Simulation summary

crystal & space group & case & functional & remark & result \\
\hline
Cr on Te's site in free-standing monolayer 2H-MoTe2 & - & - & dielectric-dependent range-separated hybrid r2SCAN & - & upper end of the range of stable charges 1 e; lowest stable charge state -1 e \\
ordered Hf₀.₅Zr₀.₅O₂ & P2₁ & In replacing Hf (In_{Hf}), atomically ordered alloy & DD-RSH-CAM & this method missed its lab check & q_max (stable charge states) 1 e; minimum stable charge state -1 e \\
corundum-type gallium sesquioxide & - & Br replacing O (Br_{O}) & HSE06 & this method missed its lab check & q_max (stable charge states) 1 e; minimum stable charge state 0.00 e \\
normal spinel magnesium aluminium oxide & - & F interstitial (Fᵢ) & HSE06 & a lower state may be missing; the guest may have taken a host atom's site; a further charge may be stable; this method missed its lab check & q_max (stable charge states) 1 e \\
CuAu-ordered GaAlAs2 & P-4m2 & interstitial Si, an ordered alloy & DD-RSH-CAM & a further charge may be stable; a charge may not be stable; a lower state may be missing; the guest may have taken a host atom's site; this method missed its lab check & q_max (stable charge states) 4 e \\
h-BN & P63/mmc & interstitial Ta & HSE06 & a lower state may be missing; this method missed its lab check & q_max (stable charge states) 2 e; minimum stable charge state -1 e \\
AlAs (aluminium arsenide) & - & Ni interstitial (Niᵢ) & DD-RSH-CAM & a lower state may be missing; a further charge may be stable; this method missed its lab check & q_max (stable charge states) 2 e; minimum stable charge state 0.00 e \\
α-GeTe & R3m & Mo on Ge's site & DD-RSH-CAM & a further charge may be stable; this method missed its lab check & q_max (stable charge states) 1 e; minimum stable charge state 0.00 e \\
tetragonal perovskite barium metatitanate & - & P interstitial (Pᵢ) & HSE06 & the perfect host is probably unstable at 0 K; a lower state may be missing; a further charge may be stable; this method missed its lab check & q_max (stable charge states) 5 e \\
GeAsSe & Pnna & Sb replacing Se (Sb_{Se}) & r2SCAN+rVV10 with HSE06 band edges & this method missed its lab check & q_max (stable charge states) 1 e; minimum stable charge state -1 e \\
AlN (aluminium nitride) & - & Ir replacing Al (Ir_{Al}) & r2SCAN with HSE06 band edges & - & q_max (stable charge states) 2 e \\
alpha-Si3N4 & P31c & Cd on Si's site, on the 6c site with 4 N neighbours at a mean 1.73 Å & r2SCAN with HSE06 band edges & a further charge may be stable & q_max (stable charge states) 0.00 e; minimum stable charge state -2 e \\